Compound; Space group; System; Theory; Remark; Log10 of the vacancies per host atom needed to trap half of the S (100 °C); Log10 of the vacancies per host atom needed to trap half of the S (400 °C); Log10 of the vacancies per host atom needed to trap half of the S (800 °C)
AuAl2; Fm-3m; S trapped at a vacancy of Au; r2SCAN+rVV10 on rescaled r2SCAN geometries; "not checked against measurements; the lowest interstitial has a host atom off its site, which may take a high barrier to reach; in the undisturbed crystal it would dissolve less, bind to vacancies more strongly and perhaps move faster"; -46.7; -26.2; -16.7
TaN; P-62m; S trapped at a vacancy of Ta, the lowest of the inequivalent Ta sites; DFT-r2SCAN; "not checked against measurements; the small cell strains the interstitial, raising its energy; includes the vacancy's move to another kind of site"; -29.3; -16.4; -10.5